Calculated properties

Crystal & Theory & Remark & Result \\
\hline
an adatom of S on free-standing monolayer 2H-WSe2 & r2SCAN+rVV10 & the same atoms are lower as another defect; not checked against measurements & neutral-defect formation energy with μ_S from α-S 1.44 eV \\
substitutional vanadium (V on W) in free-standing 1L 2H-WTe$_{2}$ & HSE & a hybrid suits the metal reservoir poorly; a lower bound, as the guest's own compounds aren't counted; not checked against measurements & formation energy of the neutral defect, W-rich, relative to body-centred cubic V -0.59 eV; formation energy of the neutral defect, Te-rich, relative to body-centred cubic V -0.98 eV \\
an adatom of Li on free-standing monolayer 2H-WS2 & r2SCAN+rVV10 & depends on the cell's size; not checked against measurements & neutral defect formation energy referenced to bcc Li 0.05 eV \\
Ir on Pt's site beside a vacancy of Se in free-standing monolayer 1T-PtSe2 & r2SCAN+rVV10 & depends on the cell's size; not checked against measurements & formation energy when neutral (from fcc Ir, fcc Pt and solid Se) 2.68 eV \\
OH on Se's site in free-standing monolayer 1T-ZrSe2 & HSE & depends on the cell's size; not checked against measurements & formation energy when neutral (from O2 gas, H2 gas and solid Se) -1.75 eV \\
Ti_Mo in free-standing monolayer 2H-MoSe$_{2}$ & r2SCAN+rVV10 & not checked against measurements & formation energy for charge state q = 0, with μ_Ti from hexagonal close-packed Ti and μ_Mo from body-centered cubic Mo -0.44 eV \\
an adatom of K on free-standing monolayer 2H-MoS2 & rev-vdW-DF2 & depends on the cell's size; not checked against measurements & neutral defect formation energy referenced to bcc K -0.90 eV \\
Se-substitutional N in freestanding ML InSe & r2SCAN+rVV10 & a lower bound, as the guest's own compounds aren't counted; not checked against measurements & defect formation energy in the neutral charge state, In-rich limit, N$_{2}$ gas as the N reservoir 1.67 eV; defect formation energy in the neutral charge state, Se-rich limit, N$_{2}$ gas as the N reservoir 2.86 eV \\
Te on Mo's site in free-standing monolayer 2H-MoTe2 & HSE & not checked against measurements & formation energy when neutral (from solid Te and bcc Mo) 4.23 eV; formation energy of the neutral defect under Mo-rich conditions 4.73 eV; formation energy of the neutral defect under Te-rich conditions 3.23 eV \\
Se-site H in free-standing 1T-SnSe$_{2}$ single layer & rev-vdW-DF2 & depends on the cell's size; a lower bound, as the guest's own compounds aren't counted; not checked against measurements & defect formation energy in the neutral charge state, Sn-rich limit, H$_{2}$ gas as the H reservoir 0.86 eV; defect formation energy in the neutral charge state, Se-rich limit, H$_{2}$ gas as the H reservoir 1.26 eV \\
H on S's site in free-standing monolayer 1T-SnS2 & rev-vdW-DF2 & not checked against measurements & formation energy in the neutral charge state with gas-phase H$_{2}$ and α-S as references 1.86 eV \\
Nb on Hf's site beside a vacancy of S in free-standing monolayer 1T-HfS2 & r2SCAN+rVV10 & depends on the cell's size; not checked against measurements & formation energy when neutral (from bcc Nb, hcp Hf and α-S) 5.63 eV \\
O_Se in a puckered SnSe single layer without substrate & r2SCAN+rVV10 & not checked against measurements & E$_{form}$ (neutral, O$_{2}$(g) and Se(s) reservoirs) -1.38 eV \\
O adatom on a freestanding h-BN monolayer & rev-vdW-DF2 & not checked against measurements & neutral-state formation energy with gaseous O$_{2}$ as the reference phase 1.13 eV \\